r²SCAN+rVV10 gives P4/nmm LaOF(001) on Fm-3m Ag(100) (remark: this method missed its lab check) a static permittivity of the film's bulk crystal along the normal of 10.7 and an electronic permittivity of the film's bulk crystal along the normal of 3.15.

r²SCAN+rVV10 gives MgO(100) [Fm-3m] covered by AuZn(100) [Pm-3m] (remark: this method failed a lab check: work of separation) a work of separation of 0.80 J/m².

r²SCAN+rVV10 gives SnSe(010) [Cmcm] covered by PbZrO3(001) [Pbam] a work of separation of 0.92 J/m², a shortest distance across of 2.21 Å and an interface dipole of -0.56 eV.

r²SCAN+rVV10 predicts that the Os(0001)–rock salt-structured SrO(110) interface has a spacing of 2.27 Å.

r²SCAN+rVV10 gives HfO2(111) [Fm-3m] covered by Tm2O2S(0001) [P-3m1] a work of separation of 2.35 J/m², a shortest distance across of 2.22 Å and an interface dipole of -1.01 eV.

r²SCAN+rVV10 with HSE06 band edges predicts that an AlGaAs2(100) [P-4m2] [zincblende (110)]/ZnSnP2(110) [I-42d] heterostructure (remark: not checked against measurements) has a valence offset (film less substrate) of 0.12 eV and a conduction offset (film less substrate) of 0.15 eV.

r²SCAN with HSE06 band edges predicts that Ta on AlGaAs2(001) (remark: this method failed a lab check: a barrier's change between two contacts on one III–V crystal; this method failed a lab check: a barrier's change between two nitrides or other such compounds on Si or Ge) has an electron barrier of 0.88 eV and a hole barrier of 0.86 eV.

r²SCAN with HSE06 band edges gives Sc3In on AlN(0001) (remark: this method failed its lab check) an electron barrier of 2.75 eV and a hole barrier of 2.86 eV.

DFT (r2SCAN) gives amorphous SiO2/largely crystalline HfO2 with an oxide layer whose cations are 50% Al and 50% Ta (remark: a learned potential made the glass) a threshold shift of 0.101 V, an added thickness of 2.634 Å and an energy per cation from its crystalline oxide of 0.337 eV.

r²SCAN+rVV10 gives the La(111)–anti-rutile-structured Ti2N(111) interface a work of separation of 2.15 J/m², a work of adhesion (at most twice the metal's surface energy) of 1.70 J/m², a contact angle of 0 degrees and a spacing of 2.54 Å.

r²SCAN+rVV10 gives LaBr3(10-11) [P6_3/m] covered by V2Se9(110) [C2/c] a work of separation of 0.22 J/m², a shortest distance across of 2.55 Å and an interface dipole of -0.38 eV.

r²SCAN+rVV10 predicts that TiO2(110) [P4_2/mnm] covered by CuInSe2(101) [I-42d] has a work of separation of 0.65 J/m², a shortest distance across of 2.20 Å and an interface dipole of 0.10 eV.

r²SCAN with HSE06 band edges predicts that Ni3Si on BAs(001) (remark: this method failed its lab check) has an electron barrier of 1.44 eV and a hole barrier of 0.32 eV.

r²SCAN+rVV10 predicts that I4/mmm NbPd3(101) on Pnna GeAsSe(001) (remark: this method failed a lab check: work of separation) has a work of separation of 2.46 J/m².

r²SCAN+rVV10 with HSE06 band edges predicts that GeS2(001) [P2_1/c] with a Ta(100) [Im-3m] overlayer (remark: this method failed a lab check: a barrier's change between two metals on one substrate) has an electron barrier of 2.05 eV and a hole barrier of 1.41 eV.

HSE06 with spin–orbit coupling gives In0.6875Ga0.3125P/GaAs0.8125P0.1875 on GaAs(001) an electron barrier from the first layer into the second of 0.108 eV, a hole barrier from the first layer into the second of -0.319 eV, a computed first layer's gap of 1.670 eV and a computed second layer's gap of 1.459 eV.

r²SCAN with HSE06 band edges gives La2Ni3 on AlN(000-1) (remark: this method failed its lab check) an electron barrier of 2.68 eV and a hole barrier of 2.93 eV.

r²SCAN+rVV10 predicts that the Ir(001)–B-type pentoxide-structured Nb2O5(110) interface (remark: this method failed a lab check: a work of adhesion's change between two substrates) has a work of separation of 1.39 J/m², a work of adhesion (at most twice the metal's surface energy) of 1.39 J/m² and a contact angle of 128 degrees.

r²SCAN+rVV10 gives WN(10-10) [P-6m2] covered by Ti2C(100) [Fd-3m] a work of separation of 2.74 J/m², a shortest distance across of 1.97 Å and a contact potential of -1.23 eV.

r²SCAN+rVV10 with dielectric-dependent hybrid r²SCAN band edges predicts that a BP(100) [F-43m]/GaN(100) [F-43m] heterostructure, coincidence cell 2 has a valence offset (film less substrate) of 2.30 eV.

DFT (r2SCAN) gives PdTe2 on ZnO(0001) an interface energy of 1.13 J/m².

r²SCAN+rVV10 predicts that the Au(111)–orthorhombic perovskite-structured YAlO3(100) interface has a spacing of 2.25 Å.

r²SCAN+rVV10 predicts that NiAl(110) [Pm-3m] covered by LaNi2(110) [Fd-3m] has a work of separation of 3.08 J/m², a shortest distance across of 2.35 Å and a contact potential of -2.22 eV.

a dielectric-dependent hybrid with spin–orbit coupling predicts that the BiAl0.75Sc0.25O3–AgTaO3 heterointerface, coherently strained to (001)-oriented SrTiO3 (remark: this method failed a lab check: barrier for electrons) has an electron barrier from the first layer into the second of 0.262 eV.